DD-r²SCANH with spin-orbit coupling run on barium thiocyanate (space group C2/m) finished: bandgap difference (lowest direct − fundamental, DD-r2SCANH) = 0.05 eV
DD-r²SCANH with spin-orbit coupling run on lambda-lanthanum borate finished: bandgap difference (lowest direct − fundamental, DD-r2SCANH) = 0.01 eV
DD-r²SCANH with spin-orbit coupling run on La2Pd2O5 (space group P42/m) finished: bandgap difference (lowest direct − fundamental, DD-r2SCANH) = 0.09 eV
DD-r²SCANH with spin-orbit coupling run on sulvanite-type copper niobium selenide finished: bandgap difference (lowest direct − fundamental, DD-r2SCANH) = 0.50 eV
DD-r²SCANH with spin-orbit coupling run on AGGS (space group I-4) finished: bandgap difference (lowest direct − fundamental, DD-r2SCANH) = 0.21 eV
DD-r²SCANH with spin-orbit coupling run on GeTeS (space group I212121) finished: bandgap difference (lowest direct − fundamental, DD-r2SCANH) = 0.01 eV
DD-r²SCANH with spin-orbit coupling run on barium zinc fluoride (space group I41/a) finished: bandgap difference (lowest direct − fundamental, DD-r2SCANH) = 0.00 eV
DD-r²SCANH with spin-orbit coupling run on CaMgGe (space group Pnma) finished: bandgap difference (lowest direct − fundamental, DD-r2SCANH) = 0.09 eV
DD-r²SCANH with spin-orbit coupling run on Pb2ZnO2I2 (space group C2/m) finished: bandgap difference (lowest direct − fundamental, DD-r2SCANH) = 0.05 eV
DD-r²SCANH with spin-orbit coupling run on double perovskite Cs2NaScCl6 (space group Fm-3m) finished: bandgap difference (lowest direct − fundamental, DD-r2SCANH) = 0.00 eV
DD-r²SCANH with spin-orbit coupling run on Ba2Sr4N3H3 (space group Cm) finished: bandgap difference (lowest direct − fundamental, DD-r2SCANH) = 0.08 eV
DD-r²SCANH with spin-orbit coupling run on MgZn5O6 (space group Cm) finished: bandgap difference (lowest direct − fundamental, DD-r2SCANH) = 0.00 eV
DD-r²SCANH with spin-orbit coupling run on Ba3Ti3O6(BO3)2 (space group P31m) finished: bandgap difference (lowest direct − fundamental, DD-r2SCANH) = 0.46 eV
DD-r²SCANH with spin-orbit coupling run on yttrium chloride (space group P63/m) finished: bandgap difference (lowest direct − fundamental, DD-r2SCANH) = 0.00 eV
DD-r²SCANH with spin-orbit coupling run on bismuth chloride (space group P63/m) finished: bandgap difference (lowest direct − fundamental, DD-r2SCANH) = 0.26 eV
DD-r²SCANH with spin-orbit coupling run on Cs2NaAlH6 (space group Fm-3m) finished: bandgap difference (lowest direct − fundamental, DD-r2SCANH) = 0.46 eV
DD-r²SCANH with spin-orbit coupling run on BiCl2F (space group P21/m) finished: bandgap difference (lowest direct − fundamental, DD-r2SCANH) = 0.17 eV
DD-r²SCANH with spin-orbit coupling run on AgCuSb2S4 (space group Pmn21) finished: bandgap difference (lowest direct − fundamental, DD-r2SCANH) = 0.03 eV
DD-r²SCANH with spin-orbit coupling run on LiBrF2 (space group C2/m) finished: bandgap difference (lowest direct − fundamental, DD-r2SCANH) = 0.14 eV
DD-r²SCANH with spin-orbit coupling run on beta-tellurium dioxide (space group Pbca) finished: bandgap difference (lowest direct − fundamental, DD-r2SCANH) = 0.00 eV
DD-r²SCANH with spin-orbit coupling run on BaCeAg2O4 (space group C2/m) finished: bandgap difference (lowest direct − fundamental, DD-r2SCANH) = 0.09 eV
DD-r²SCANH with spin-orbit coupling run on CaGa2SiO6 (space group P-1) finished: bandgap difference (lowest direct − fundamental, DD-r2SCANH) = 0.13 eV
DD-r²SCANH with spin-orbit coupling run on Mg2ZnAsN (space group P4/mmm) finished: bandgap difference (lowest direct − fundamental, DD-r2SCANH) = 0.15 eV
DD-r²SCANH with spin-orbit coupling run on BaZn2P2 (space group P-3m1) finished: bandgap difference (lowest direct − fundamental, DD-r2SCANH) = 0.33 eV